Simulation summary

We ran DFT-r2SCAN on interstitial Si in diamond cubic Si (space group Fd-3m) (in its lowest form at each charge) and found that its transition level above valence band (+2/0) is 0.45 eV, its pressure coefficient of the transition level's height above the valence band (+2/0) is 0 meV/GPa and its pressure coefficient of the transition level's depth below the conduction band (+2/0) is -18 meV/GPa.

When an O atom (neighbours Zn at 1.94 Å (which has 4 O), Zn at 2.07 Å (5 O), Zn at 2.15 Å (5 O), In at 2.19 Å (5 O); 2.54 Å from the defect) at interstitial H (charge 0; as H on metal; nearest metals Zn at 1.8 Å, Zn at 1.8 Å, Zn at 1.8 Å, In at 2.9 Å and Zn at 3.3 Å) in a-InGaZnO (In:Ga:Zn = 5:1:6) is calculated with LAK on r2SCAN geometries (remark: a learned potential made the glass; the structure isn't a minimum in HSE06; this form is never the stable one in HSE06), the isotropic ¹⁷O hyperfine coupling is -35.5 MHz, the principal ¹⁷O hyperfine value (smallest in size) is -14.8 MHz, the principal ¹⁷O hyperfine value (middle in size) is -15.1 MHz and the principal ¹⁷O hyperfine value (largest in size) is -76.7 MHz.

We ran DD-r2SCAN + one-dimensional multiphonon theory with HSE06 coupling on an interstitial carbon atom in monoclinic hafnium(IV) oxide (total magnetic moment 1 μB for q = +3 and 0 μB for q = +2, metastable configuration at q = +2) (remark: one charge is never the lowest (negative U); the host also self-traps holes; the repulsion is overstated; depends on where the coupling is taken; such values missed their lab check badly, and real capture can be far faster) and found that its direct multiphonon capture cross-section at 300 K (hole capture at charge +2) is 3.7e-21 cm².

We ran ωB97M-V//ωB97X-D3(BJ) on ReF$_{3}$⁺ formation from gas-phase ReOF$_{3}$ (e⁻ + ReOF$_{3}$ → ReF$_{3}$⁺ + O + 2e⁻) (remark: not checked against measurements) and found that its thermochemical threshold energy at 0 K is 15.01 eV.